DFT-LDA gives Ca5 O1 S4 in I4/mmm a heat of formation of -2.44 eV atom⁻¹.